First-principles data

At the RPBE level, a stepped W(110) surface with a single Ag adatom at a close-packed step (remark: the same calculation in r2SCAN+rVV10 missed its lab check on barriers) shows a hop barrier on the terrace at the top of the step of 0.148 eV, a migration barrier along the step bottom, by hopping of 0.182 eV, a descent saddle-point energy for the hop mechanism, relative to the upper-edge adsorption site of 0.276 eV and an ES barrier for descent by hopping, E_saddle(step) − E_saddle(terrace) of 0.159 eV.
According to DFT (PBEsol), a foreign Sn atom on the (0001) crystal face of Ru in P6_3/mmc, #194 ((01-19) vicinal slab, no reconstruction, alternating A/B steps, avg. terrace width 10.5 Å, step type: B (close-packed, triangular microfacet), coverage: 1 Sn per 8.1 Å of step, adatom site: terrace hcp) (remark: converged only to about 0.04 eV) has a change in work function (Φ − Φ_clean) of -0.09 eV.
According to rev-vdW-DF2, the band of the C-O stretch of CO bonded to Mo (the lower in wavenumber of 2 such; 4 modes per cell) at the reacting site after the step Mo(CO)6 → Mo(CO)5* + CO on Q³ α-cristobalite SiO2(101) surface (4.9 SiOH nm⁻²) (1.6 nm² supercell) (remark: the product may have lower forms) has a mean length of the bonds involved in the stretch of 1.159 Å.
At the HISS level, an O vacancy near the interface of amorphous HfO2 on amorphous InGa3Zn2O8 (0.9 Å into the amorphous HfO2 from interface 2, at a site bonded to 2 Hf + 1 Zn) (remark: one site in one model; not converged with the cell's size; a lower structure may be missing; the same calculation in HSE06 missed its lab check) shows a Hubbard U of the defect level, U_eff, with q = +1 as the middle charge state of -0.87 eV.
At the DFT (r2SCAN) level, a free-standing (0001) slab, 2.39 nm thick, of molybdenum phosphide (MoP) in P-6m2, #187 (15 atomic layers, symmetric Mo termination) (remark: not checked against measurements) shows an energy per atom relative to the bulk crystal at 0 K (excess atoms referenced to Mo metal) of 0.251 eV atom⁻¹ and an excess energy per unit nominal surface area at 0 K with metallic molybdenum as the reference for surplus atoms of 3.33 J/m2.
According to r2SCAN with HSE06 band edges, a fluorine atom occupying an oxygen lattice site in rhombohedral LiNbO3 in R3c, #161 (using elemental reference phases for the atomic chemical potentials) (remark: not checked against measurements) has a formation energy for EF in the middle of the band gap of -1.83 eV and a ground-state defect charge for EF − EV = Eg/2 of 1 e.
According to DFT (r2SCAN), tantalum nitride (TaN) in P-6m2, #187 (WC structure, uniaxial tensile stress along [0001] superimposed on a constant 2 GPa hydrostatic tension, stress and strain measured from the hydrostatically prestressed state) has a length of the most stretched Ta–N bond at 0% tensile strain of 2.230 Å, a length of the most stretched Ta–N bond at 1% tensile strain of 2.237 Å, a length of the most stretched Ta–N bond at 2.5% tensile strain of 2.248 Å, a length of the most stretched Ta–N bond at 5% tensile strain of 2.268 Å, a length of the most stretched Ta–N bond at 7.5% tensile strain of 2.289 Å and a length of the most stretched Ta–N bond at 10% tensile strain of 2.311 Å.
According to RPBE, a lone Mo adatom on the Mg-alloyed Cu(100) surface, with Mg in 25% of top-layer sites (remark: not checked against measurements; the adatom is metastable, as it's lower once it enters or rearranges the surface; the added element's arrangement is assumed) has a hopping diffusion barrier E_hop along the lowest-barrier direction of 0.472 eV and an exchange diffusion barrier with a surface atom of 0.726 eV.